Calculated properties

12.3 H/nm² at the interface of two hcp Ru(0001) crystals, bottom-up layer sequence, 0° between close-packed rows by DFT-r2SCAN (remark: this method missed its lab check; an idealized interface) → minimum work of separation 3.77 J m⁻²